Calculated properties

Calculations on the (112) surface of Ba2CaWO6 (I4/m) with r²SCAN+rVV10 yield a surface energy of 1.33 J/m2.

With r²SCAN, we obtain for TaAu3 (P4/mmm) a shear modulus of 42 GPa and a Young's modulus of 116 GPa.

Calculations on Mn4YLaSi4 (P4/mmm) with r²SCAN yield a shear modulus of 69 GPa and a Young's modulus of 164 GPa.

With r²SCAN, we obtain for a beta-Mn-type Al2W3C(221) slab a surface energy of 2.21 J/m2.